First-principles data

Compound & Space group & Method & Energy relative to the Imm2 phase [meV/atom] \\
\hline
Hf1 O6 Pb2 Ti1 & R3m & SevenNet-0 (machine-learned potential) & 0.37 \\